DFT results

crystal  system  functional  remark  free-surface segregation energy from an interstitial site in bulk TiSi2 (negative if bound) (solute on the graphene fracture surface) [eV]
interstitial O at the coincidence interface of C54 TiSi2(001) with two sheets of graphene  one solute atom per 0.59 nm², matched at 1:4 surface cells, rotated by 0.1°, graphene strained by -2.8% and -3.4%, with a the shortest axis and c the longest  r2SCAN+rVV10  not checked against measurements; an idealized interface, with no sites tried inside the graphene  2.20